Calculated properties

CsOH (space group Pnma), Cs vacancy / r2SCAN with HSE06 band edges (remark: further charges may be stable) / unpaired electrons (charge 0): 1 / unpaired electrons (charge -1): 0.00
Mo3Al8 (space group C2/m), dilute Zr solute / r2SCAN (remark: it replaces Mo) / heat of solution at saturation: 1.12 eV / change of volume: 8.4 Å³ per solute atom
Ho2ZnS4 (space group Pnma), (001) surface, ending in Zn over half a plane of S, S and 4 Ho, from the bulk band edges / HSE06 (remark: 4f levels left out) / ionization energy: 6.70 eV
monoclinic ZnNi2O3(O2) (space group #12) / r2SCAN / volume: 10.6 Å³/atom
NiAs-type FeSb, (0001) slab, half a layer of Fe termination above Sb / r2SCAN / work function: 3.87 eV
rock-salt LaAs (space group Fm-3m), (111) surface, ending in half a plane of La over As / r2SCAN+rVV10 / tensile surface stress averaged over directions: -0.5 N/m
orthorhombic Pd2In (space group #62), point defect V_In^0, In-rich regime / r2SCAN / unrelaxed formation energy: 2.83 eV / change of net moment: 0.0 μB
monoclinic ScVO2(SeO3)2 (space group #14), point defect Mg_Sc, under the most favorable growth conditions for the defect / r2SCAN with HSE06 band edges (remark: further charges may be stable) / formation energy with Fermi level in mid gap: 0.78 eV
orthorhombic CdBe2Se3 (space group #43), point defect V_Se, site multiplicity 16, Wyckoff letter b, coordinates 0.0, 0.26, 0.14 / DD-RSH-CAM (remark: further charges may be stable) / transition level above valence band (+2/0): 1.78 eV / transition level below conduction band (+2/0): 2.07 eV / transition level above valence band (0/-1): 3.15 eV / transition level below conduction band (0/-1): 0.70 eV / transition level above valence band (-1/-2): 3.57 eV / transition level below conduction band (-1/-2): 0.28 eV
tetragonal LiCa2C3H (space group #127), point defect V_Li, under the most favorable growth conditions for the defect / r2SCAN with HSE06 band edges / formation energy with Fermi level in mid gap: 0.09 eV
ZrSi2-type HfGe2, (001) slab, half a layer of HfGe2 termination above HfGe2 / r2SCAN / outer atoms move out from slab middle (Hf): -0.23 Å
monoclinic Cu2PuBr8 (space group #12) / r2SCAN+rVV10 / layer electron affinity: 6.19 eV / layer net moment: 4 μB per formula unit / layer thickness between outermost nuclei: 3.95 Å / layer spacing in the crystal: 5.17 Å / shortest contact between layers: 3.79 Å